Computed values

formula, system, functional, remark, result
otherwise H-covered Si(001)-2×1 with unrebonded SB steps, "reaction GeH3* + H* → GeH2* + H2(g) (elimination from an adsorbed fragment; the group's H leaves with the other site's H) at two neighbouring atoms of a step's edge (Si-GeH3 and Si-H), 4.73 nm² cell", transition-state theory on HSE06-D3(BJ)//r2SCAN+rVV10, not checked against measurements, "log10 of the rate coefficient for crossing the barrier, in s⁻¹, at 400 °C -2.1; log10 of the rate coefficient for crossing the barrier, in s⁻¹, at 600 °C 1.9; log10 of the rate coefficient for crossing the barrier, in s⁻¹, at 800 °C 4.3; log10 of the rate coefficient for crossing the barrier, in s⁻¹, at 1000 °C 6.0"
clean Si(001)-(2×1) surface, "reaction AsH2C(CH3)3(g) → AsHC(CH3)3* + H* (dissociative adsorption) at neighbouring atoms of two dimers in one row (bare Ge and bare Ge), 2.36 nm² cell", transition-state theory on RPBE//r2SCAN+rVV10, r2SCAN+rVV10 missed its lab check on barriers; the path was followed in a higher electronic state, log10 k_ads→TS (k in s⁻¹) at 400 °C 7.4; log10 k_ads→TS (k in s⁻¹) at 600 °C 8.6; log10 k_ads→TS (k in s⁻¹) at 800 °C 9.4; log10 k_ads→TS (k in s⁻¹) at 1000 °C 10.0